DFT results

| crystal | case | theory | remark | result |
|---|---|---|---|---|
| TiBr4 adsorbed on Si(100)-(2×1), with one H on each dimer atom | coverage 0.85 per nm², intact | r2SCAN+rVV10 | not checked against measurements | adsorption energy (negative if bound) -0.39 eV |
| SiCl2I2 adsorption on Ru/Si-terminated CsCl-type RuSi(110) | - | RPBE//rev-vdW-DF2 | the same calculation in rev-vdW-DF2 missed its lab check; some starts fell apart, so it may be short-lived | adsorption energy E_ads (negative = bound) 0.20 eV; E_form using HCl, SiH4, HI and H2 gases as references -2.30 eV |
| MoO2Cl2 on clean Ge(100)-p(2×2) with buckled dimers | molecular adsorption, coverage 0.78 nm⁻² | RPA+rSE@PBEsol//r2SCAN+rVV10 | not checked against measurements | adsorption energy (negative if bound) -1.59 eV |
| Pt(MeCp)Me3 adsorbed on fluorinated monoclinic ZrO2(-111), with 18.0 F per nm² | molecular adsorption, coverage 0.75 nm⁻² | RPBE-D3//r2SCAN+rVV10 | not checked against measurements; the surface is metastable, as it has a lower form; a bond of the surface opens | adsorption energy (negative if bound) -0.66 eV |
| acetone adsorbed on Si0.5Ge0.5(100)-(2×1), with one H on each dimer atom | molecular adsorption, coverage 0.82 nm⁻² | r2SCAN+rVV10 | not checked against measurements; one random arrangement of the alloy; at best metastable, as a reacted form is lower in r2SCAN+rVV10 | adsorption energy (negative if bound) -0.37 eV |
| SiH(NMe2)3 adsorbed on fluorinated wurtzite ZnO(10-10), with 11.9 F per nm² | molecular adsorption, coverage 0.75 nm⁻² | HSE06-D3//r2SCAN+rVV10 | not checked against measurements; the surface is metastable, as it has a lower form; a bond of the surface opens | adsorption energy (negative if bound) -1.54 eV |
| AlN(0001) with three F for every four top Al atoms and adsorbed HfCl4 | molecular adsorption, coverage 1.00 nm⁻² | RPBE-D3//r2SCAN+rVV10 | not checked against measurements; the slab has an unscreened polarization field; a bond of the surface opens | adsorption energy (negative if bound) -2.74 eV |
| AlMe3 adsorbed on hydroxylated hexagonal La2O3(0001), with 10.0 OH per nm² | molecular adsorption, coverage 0.83 nm⁻² | r2SCAN+rVV10 | not checked against measurements; one of several forms of this termination; counts from the monomer, though the vapour can be largely dimers; the surface is metastable, as it has a lower form; a bond of the surface opens | adsorption energy (negative if bound) -2.33 eV |
| SiH3Br adsorbed on C49 TiSi2(021) with Si termination (a < c < b setting) | - | RPBE//rev-vdW-DF2 | the same calculation in rev-vdW-DF2 missed its lab check; some starts fell apart, so it may be short-lived | adsorption energy E_ads (negative = bound) 0.33 eV; E_form (ref. SiH4(g), HBr(g), H2(g)) -0.35 eV |
| hexafluorobutadiene adsorbed on hydroxylated bixbyite Y2O3(111), with 3.1 bridging OH per nm² | molecular adsorption, coverage 0.52 nm⁻² | ωB97M-V//r2SCAN+rVV10 | not checked against measurements; at best metastable, as a reacted form is lower in r2SCAN+rVV10 | adsorption energy (negative if bound) -2.24 eV |
| AlMe3 adsorbed on amorphous HfO2 with 6.7 F per nm² | coverage 0.84 per nm², intact | HSE06-D3//r2SCAN+rVV10 | not checked against measurements; one small patch, and a learned potential made the glass; counts from the monomer, though the vapour can be largely dimers; the surface is metastable, as it has a lower form | adsorption energy (negative if bound) -1.84 eV |
| SiH2 adsorbed on a β-Si3N4(0001) surface terminated with 6.0 NH2 nm⁻² and 6.0 NH nm⁻² | molecular adsorption, coverage 0.67 nm⁻² | rev-vdW-DF2//r2SCAN+rVV10 | not checked against measurements | adsorption energy (negative if bound) -1.69 eV |
| cyclo[CH(CH(CH3)2)CH2CH2CH(CH3)CH2CH2] adsorbed on Ru(10-11) | - | RPBE//rev-vdW-DF2 | the same calculation in rev-vdW-DF2 missed its lab check | adsorption energy E_ads (negative = bound) 0.43 eV; ΔEf [CH4(g)/H2(g) reference] 8.48 eV |
| NHNH adsorbate on the N/Ti-terminated TiN(100) facet | - | optB88-vdW//rev-vdW-DF2 | the same calculation in rev-vdW-DF2 missed its lab check | adsorption energy E_ads (negative = bound) -2.12 eV; ΔEf [NH3(g)/H2(g) reference] 1.06 eV |
| BH2N(C(CH3)(NCH(CH3)2))(CH(CH3)2) bound to the (111) facet of Cu | - | RPBE//rev-vdW-DF2 | the same calculation in rev-vdW-DF2 missed its lab check | adsorption energy E_ads (negative = bound) 0.97 eV; E_form using BH3, NH3, CH4 and H2 gases as references 7.97 eV |
| PCl3 adsorbed on bare RuAl(110) | coverage 1.00 per nm², intact | rev-vdW-DF2 | the same calculation in r2SCAN+rVV10 missed its lab check; at best metastable, as a reacted form is lower in r2SCAN+rVV10 | adsorption energy (negative if bound) -2.44 eV |
| aniline on the clean Mo(110) surface | molecular adsorption, coverage 0.89 nm⁻² | RPA@PBEsol//r2SCAN+rVV10 | not checked against measurements | adsorption energy (negative if bound) -3.03 eV |
| atomic N adsorbed on bare cubic TaN(100), distorted | coverage of 0.65 × 10¹⁴ cm⁻² | rev-vdW-DF2 | the same calculation in r2SCAN+rVV10 missed its lab check; the thin slab distorts; the surface is metastable, as it has a lower form; a bond of the surface opens | adsorption energy (negative if bound) -5.15 eV; ΔE_ads relative to ½ N2(g) 0.01 eV |
| adsorbed cyclo-C(CH2CH3)CH2CH2CH2CH on the (111) surface of rhodium | - | r2SCAN+rVV10//rev-vdW-DF2 | the same calculation in rev-vdW-DF2 missed its lab check; the slab's lower magnetic state isn't used | adsorption energy E_ads (negative = bound) -1.82 eV; ΔEf [CH4(g)/H2(g) reference] 4.84 eV |
| In(EtCp) adsorbed on hydroxylated α-Al2O3(0001), with 15.3 bridging OH per nm² | molecular adsorption, coverage 0.73 nm⁻² | RPBE-D3//r2SCAN+rVV10 | not checked against measurements | adsorption energy (negative if bound) -0.73 eV |
| iPrOH adsorbed on bare α-quartz SiO2(0001), closed by siloxane bridges | molecular adsorption, coverage 0.70 nm⁻² | ωB97M-V//r2SCAN+rVV10 | not checked against measurements | adsorption energy (negative if bound) -0.35 eV |
| SiF3I adsorbed on the NiSi (010) facet terminated by nickel and silicon (b axis shortest, c axis longest) | - | optB88-vdW//rev-vdW-DF2 | the same calculation in rev-vdW-DF2 missed its lab check | adsorption energy E_ads (negative = bound) -0.47 eV; E_form using HF, SiH4, HI and H2 gases as references -5.07 eV |
| pyrrole adsorbed on hydroxylated anatase TiO2(001), with 4.7 terminal OH per nm² | molecular adsorption, coverage 0.78 nm⁻² | rev-vdW-DF2//r2SCAN+rVV10 | not checked against measurements; the real surface's reconstruction is left out | adsorption energy (negative if bound) -0.56 eV |
| MeCHO adsorbed on diamond(100)-(2×1), with one H on each dimer atom | molecular adsorption, coverage 0.99 nm⁻² | ωB97M-V//r2SCAN+rVV10 | not checked against measurements | adsorption energy (negative if bound) -0.29 eV |
| W(110) with adsorbed WOF3 | - | rev-vdW-DF2 | this method missed its lab check | adsorption energy E_ads (negative = bound) -4.59 eV; formation energy (reference phases: W(s), HF(g), H2O(g), H2(g)) -4.51 eV |
| PhSH adsorbed on Co(0001), with a full layer of H in fcc hollows | molecular adsorption, coverage 1.19 nm⁻² | rev-vdW-DF2 | not checked against measurements | adsorption energy (negative if bound) -0.61 eV |
| EtOH adsorbed on a free monolayer of WSe2 | coverage 0.66 per nm², intact | r2SCAN+rVV10 | not checked against measurements | adsorption energy (negative if bound) -0.29 eV |
| AlCl3 adsorbed on Al-terminated Al3Ti(110) | - | RPBE//rev-vdW-DF2 | the same calculation in rev-vdW-DF2 missed its lab check | adsorption energy E_ads (negative = bound) -1.22 eV; formation energy (reference species: Al(s), HCl(g), H2(g)) -4.11 eV |
| HfCl4 adsorbate on the Hf/N-terminated HfN(100) facet | - | RPBE//rev-vdW-DF2 | the same calculation in rev-vdW-DF2 missed its lab check; the program warned about an electronic state | adsorption energy E_ads (negative = bound) -2.57 eV; formation energy (reference species: Hf(s), HCl(g), H2(g)) -8.12 eV |
| H2O/GaN(10-10)-(OH,H) with one OH on every top Ga and one H on every top N | molecular adsorption, coverage 1.01 nm⁻² | RPBE-D3//r2SCAN+rVV10 | not checked against measurements | adsorption energy (negative if bound) -0.53 eV |
| OH adsorbed on bare InP(110) | coverage 0.68 per nm², intact | HSE06-D3//r2SCAN+rVV10 | the same calculation in r2SCAN+rVV10 missed its lab check | adsorption energy (negative if bound) -2.00 eV |
| atomic H/Cu2O(111), clean surface | coverage of 0.81 × 10¹⁴ cm⁻² | r2SCAN+rVV10 | not checked against measurements; distant slab atoms move, so it may depend on the cell's size; the surface is metastable, as it has a lower form | adsorption energy (negative if bound) -2.38 eV; ΔE_ads relative to ½ H2(g) -0.04 eV |